First-principles data

With r2SCAN+U, we obtain for triclinic Ni6O7 (nickel oxide) (space group P-1) a bulk modulus of 177 GPa.

With HSE06+D3, we obtain for BiRhS (space group P213) a volume of 18.5 Å³ per atom.

With r²SCAN, we obtain for the (0001) hexagonal Ti10Si3As3 surface (space group P-62m) a surface energy of 1.69 J/m².

Calculations on Nb3Al2 (space group P4/mbm) with linear response in r2SCAN yield an electron-phonon coupling λ of 0.20.

With r2SCAN, intrinsic part, bands filled at 300 K, we obtain for 1T-MoS2 (space group P-3m1) a spin Hall conductivity in r2SCAN with the spin along its own flow of 118 ħ/e S/cm and a spin Hall conductivity in r2SCAN of -121 ħ/e S/cm.

Calculations on rhombohedral Bi6O8S (space group R-3) with r2SCANh yield a computed band gap of 2.99 eV.

Calculations on a (011)-oriented surface of orthorhombic Cd2SiO4 (cadmium orthosilicate) (space group Pnma) with r²SCAN yield a surface energy of 0.71 J/m².

Calculations on the (150) beta-molybdenum monoboride surface (space group Cmcm) with r2SCAN+rVV10 yield a surface energy of 3.39 J/m².

Calculations on CuPt-ordered GaAlAs2 with HSEsol yield an electronic permittivity of 9.46, a lowest optical vibration at Γ of 69 cm⁻¹ and a highest vibration at Γ, with the longitudinal shift of 394 cm⁻¹.

With r²SCAN, we obtain for orthorhombic GdUTe4 (gadolinium uranium telluride) (space group Imm2) a density of 7.94 g/cm³, an energy above competing phases of -3 meV/atom, a cohesive energy of 4.34 eV/atom and a states at Fermi level of 0.48 per eV per atom.

Calculations on the (111) monoclinic Cs2SrP2O7 surface (space group C2/c) with r2SCAN+rVV10 yield a surface energy of 0.57 J/m².

With r²SCAN, we obtain for orthorhombic ThRu2P2 (thorium ruthenium phosphide) (space group Pnma) a formation energy of -1.14 eV per atom.

Calculations on monoclinic ScSe3 (scandium selenide) (space group P21/m) with optB86b-vdW yield a density of 5.05 g/cm³, an energy above competing phases of 111 meV/atom and a states at Fermi level of 0.48 per eV per atom.

With r²SCAN, we obtain for orthorhombic Sc3Ge4 (scandium germanide) (space group Cmcm) a redness a* less yellowness b* of 2.9.

With AMSET without the carriers' screening of phonons (r2SCAN's bands fitted to HSE06's, with spin-orbit coupling), we obtain for orthorhombic Ba2ZnS3 (barium zinc sulfide) (space group Pnma) a mobility of electrons at 600 K by AMSET of 9 cm²/(V s), a peak power factor with electrons at 600 K by AMSET of 2.9 μW/(cm K²), a Seebeck coefficient with 10¹⁹ electrons per cm³ at 600 K by AMSET of -329 μV/K, a peak figure of merit with electrons at 600 K for an assumed lattice of 0.15, a mobility of electrons at 600 K by AMSET along the second-best axis of 5 cm²/(V s) and a rate at which polar phonons scatter electrons in the pure crystal at 600 K of 360.4 per ps.

With r²SCAN, we obtain for MgGeP2 (space group I-42d) a lattice thermal conductivity in its best direction at 300 K by the Boltzmann equation in r2SCAN of 25.80 W/(m K).

With r²SCAN, we obtain for monoclinic YBiO4 (yttrium bismuth oxide) (space group P2/c) a density of 7.62 g/cm³, an energy above competing phases of -8 meV/atom and a cohesive energy of 5.17 eV/atom.

With PBEsol, with independent particles, we obtain for orthorhombic Dy-Co-Sn compound DyCoSn (space group Pnma) (gap: HSE06, wavelength: 193, period: 100, width: 30, height: 150) a film's refractive index n at 193 nm of 1.53 and a film's extinction coefficient k at 193 nm of 2.16.

Calculations on hexagonal YAuGe (yttrium gold germanide) (space group P63mc) with r²SCAN yield a bulk modulus of 100 GPa.

With r²SCAN, we obtain for rankinite (tricalcium disilicate) a formation energy of -3.30 eV per atom. Experimentally, it has a formation enthalpy of -941.7 kcal/mol (rankinite, 298 K).

With r²SCAN, we obtain for rhombohedral Sc-Ru-Ga compound Sc4Ru3Ga (space group R-3m) a volume of 16.8 Å³ per atom.

Calculations on triclinic Ag4TeSe2 (space group P1) with r²SCAN yield a net magnetic moment of 0.00 μB per atom.

With r2SCAN, from the optical spectrum, we obtain for orthorhombic YGe3 (yttrium germanide) (space group Cmcm) a plasma energy of the free electrons of 5.25 eV.

Calculations on a (0001)-oriented surface of rhombohedral Y6IrO12 (yttrium iridium oxide) (space group R-3) with r²SCAN yield a surface energy of 0.91 J/m².